## monoclinic Bi1 Ga1 O3 (space group P21/c)
HSE06 results
lattice constant a: 7.267 Å
lattice constant b: 5.218 Å
lattice constant c: 8.829 Å
density: 7.363 g/cm³
mean distance to the nearest neighbour: 1.941 Å
β of the conventional cell: 118.3 °

## tetragonal Ga1 Mg9 Sn2 (space group P4/mmm), indium incorporated on the tin sublattice (In_{Sn}), sublattice concentration 1/8
r2SCAN results
lattice constant a: 4.405 Å
lattice constant c: 13.27 Å
mean distance from the doped site to its 12 nearest neighbours: 3.140 Å
change in volume per atom: 0.089 %

## Zr2Ti5N7 (space group R-3m), Pb substituting for Ti (site 3 of 3), 6.67% Pb
r2SCAN results
lattice constant a: 3.113 Å
lattice constant c: 53.01 Å
mean distance from the doped site to its 6 nearest neighbours: 2.378 Å
change in volume per atom: 3.701 %

## hexagonal In1 La1 Zn1 (space group P63mc), cadmium incorporated on the indium sublattice (Cd_{In}), sublattice concentration 1/8
r2SCAN results
lattice constant a: 4.765 Å
lattice constant c: 7.879 Å
mean distance from the doped site to its 3 nearest neighbours: 2.792 Å
change in volume per atom: 0.087 %

## rhombohedral Cd1 Hg1 S1 Te1 (space group R3m), phosphorus incorporated on the sulfur sublattice (P_{S}), sublattice concentration 1/7
r2SCAN results
lattice constant a: 4.384 Å
lattice constant c: 21.88 Å
mean distance from the doped site to its 4 nearest neighbours: 2.483 Å
change in volume per atom: -0.661 %

## tetragonal Cr1 H5 Rb2 (space group P4/mmm), cobalt incorporated on the chromium sublattice (Co_{Cr}), sublattice concentration 1/4
HSE06 results
remark: not the ground state
lattice constant a: 6.252 Å
lattice constant c: 3.617 Å
mean distance from the doped site to its 6 nearest neighbours: 1.595 Å
change in volume per atom: -2.844 %

## rhombohedral Al3 Mg2 Rh1 (space group R-3m), iridium incorporated on the rhodium sublattice (Ir_{Rh}), with 25% iridium
r2SCAN results
lattice constant a: 5.269 Å
lattice constant c: 12.45 Å
mean distance from the doped site to its 6 nearest neighbours: 2.578 Å
change in volume per atom: -0.075 %

## Al6 Cu3 Ir1, film with its surfaces parallel to the (11-20) planes, ~8 Å thick
PBEsol results
lattice constant a: 7.184 Å
lattice constant b: 9.967 Å
mean distance to the nearest neighbour: 2.452 Å
height between the outermost atoms: 6.364 Å